{"compound": "Hg2 Mg5 Pr1", "space_group": "Immm, no. 71", "method": "r2SCAN", "phonon-limited electrical resistivity at room temperature in the lowest-resistivity direction [micro-ohm cm]": 12.81}
{"compound": "Ca2 In1 N1", "space_group": "Cmcm, no. 63", "method": "PBEsol", "phonon-limited electrical resistivity at room temperature in the lowest-resistivity direction [micro-ohm cm]": 51.13, "ratio of the largest to the smallest principal resistivity": 42.90, "resistivity due to phonon scattering at 77 K, calculated with Ziman's formula [micro-ohm cm]": 18.39, "phonon-limited temperature coefficient of resistivity α (300 K) [% per K]": 0.346, "electron mean free time in the Drude model at room temperature [fs]": 7.0, "plasma frequency (PBEsol) [eV]": 2.90}